First-principles data

Crystal, Symmetry, Theory, Y–neighbour distance averaged over the 4 closest atoms [angstrom], Sr–neighbour distance averaged over the 4 closest atoms [angstrom]
Sr4YPt4, C2/m, r²SCAN, 2.854, 3.157